First-principles data

formula; system; theory; Ge-F distance at the transition state (a bond that the reaction forms) [Å]; Ge-H distance at the transition state (a bond that the reaction forms) [Å]; scissile F–H bond length in the transition structure [Å]; TS bond distance of the Ge–Ge bond cleaved in the reaction [Å]
(100) germanium with a 2×1 dimer reconstruction and every dimer atom singly H-terminated; etch step (*Ge)2(*GeH)Ge(NH2) + HF(g) → (*Ge)2GeF(NH2) + *GeH2 (HF breaking the Ge-Ge dimer bond), simulation box with 1.28 nm² in-plane area; r²SCAN+rVV10; 2.46; 2.09; 0.99; 3.53